Ga3AlPBi3 (Amm2)
functional: HISS
volume: 28 Å³/atom

ordered Ba0.5Sr0.5Si2 (Immm)
functional: HSE
density of states within about 0.2 eV of the Fermi level: 0.424 states/eV per atom

Sr2Na2AsPO8 (Amm2)
functional: GGA-PBEsol
electron effective mass: 0.49 m_e

Nb5W3 (P4/mmm)
functional: GGA-PBEsol
elastic constant C33: 352.1 GPa
elastic constant C44: 47.29 GPa
Poisson's ratio (Hill average): 0.370
longitudinal speed of sound in a polycrystal: 4.992 km/s
transverse speed of sound in a polycrystal: 2.264 km/s
elastic Debye temperature: 297.2 K

SrNiCu2 (R-3m)
functional: SevenNet-0 (machine-learned potential)
bulk modulus: 60 GPa

Nb2AlSb3 (P-4m2)
functional: r²SCAN
resistivity times mean free path, ρλ (along c): 80.71 10⁻¹⁶ Ω m²

LaAlTa2O8 (Cmmm)
functional: HSE
formation energy: -3.1 eV/atom

MgGaAlSeSTe2 (P1), (010) plane strained biaxially by +0.5%
functional: r²SCAN
remark: without LO-TO splitting
highest zone-center phonon: 401 cm-1

NaZnSO4F (C2/c)
functional: BEEF-vdW
calculated smallest direct gap: 4.340 eV

ordered Mg0.75Zn0.25O (Pm)
functional: BLYP
formation energy: -2.6 eV/atom

L12 Pt3Ga
functional: HSE
density of states within about 0.2 eV of the Fermi level: 0.543 states/eV per atom
mean Fermi velocity: 4.206 10⁵ m/s

ScAs3Se4Te2 (Cm)
functional: r²SCAN+D3(BJ)
hole mass (harmonic mean over directions): 0.360 m_e

Cd2ZnTe3 (P3m1)
functional: HSE
calculated band gap: 1.6 eV

TaMn4Ru (F-43m), (111) plane strained biaxially by -2%
functional: HSE
volume: 12 Å³/atom

InHSe (P-1)
functional: HSE06+D3(BJ)
remark: without LO-TO splitting
highest zone-center phonon: 4284 cm-1

ordered Ir2Ge0.5Si0.5 (P4mm)
functional: GGA-PBEsol
lowest optical phonon at the zone centre (negative if imaginary): -45.82 cm⁻¹

ordered Ba0.5Ca0.5AuBi (P-3m1)
functional: PET-MAD-S 1.6 (machine-learned potential)
volume: 30 Å³/atom

ordered Sr0.75Ca0.25F2 (I4/mmm)
functional: HSE
calculated smallest direct gap: 8.997 eV

Be3Hg5S6Se2 (P3m1)
functional: PET-OMat-S (machine-learned potential)
elastic constant C44: 17.66 GPa
Poisson's ratio (Hill average): 0.355
longitudinal speed of sound in a polycrystal: 3.504 km/s
transverse speed of sound in a polycrystal: 1.662 km/s
elastic Debye temperature: 196.6 K

LiSnBi (R-3m)
functional: HSEsol
calculated band gap: 0.0 eV

ScZn3InO6 (R3m), pressure: 2 GPa
functional: HSE12s+SOC
calculated smallest direct gap: 3.488 eV

AgAlS2 (R3m)
functional: GGA-PBEsol
energy relative to the R-3m structure: 26.19 meV/atom

MoRh2Zn (P4/mmm)
functional: HSE
lowest optical phonon at the zone centre (negative if imaginary): 136.2 cm⁻¹

Na2TlInI4 (P2/m)
functional: HSE
calculated smallest direct gap: 3.099 eV